First-principles data

1. TaMg2N3 [C2/c]: DD-r²SCANH with spin-orbit coupling calculated bandgap 3.15 eV
2. Ba3UO6 [R-3]: HSE06 calculated bandgap 4.18 eV
3. NaSrLaWReO12As [I-4]: HSE06 calculated bandgap 4.26 eV
4. KAlO4Te [Cmc21]: r²SCAN calculated bandgap 3.98 eV
5. AlMgAg3SiO6 [P-6c2]: HSE06 calculated bandgap 2.58 eV
6. ordered CdSe0.25S0.75 [Pmn21]: HSE06 calculated bandgap 2.01 eV
7. Re4Al5Zn3O11N5 [R3m]: DD-r²SCANH with spin-orbit coupling calculated bandgap 3.48 eV
8. BeNaAs [P4/nmm]: DD-r²SCANH with spin-orbit coupling calculated bandgap 2.27 eV
9. Ti6Hf2ScN11 [P-1]: r²SCAN calculated bandgap 0.00 eV
10. BiLu2LiO6 [P21/c]: HSE06 with spin-orbit coupling calculated bandgap 3.73 eV
11. Zn2SnSiP4 [I-4]: r²SCANh calculated bandgap 2.00 eV
12. 9R-elemental silicon: r²SCAN calculated bandgap 0.69 eV [experiment: Si (phase not stated): band gap 1.12 eV (indirect, intrinsic)]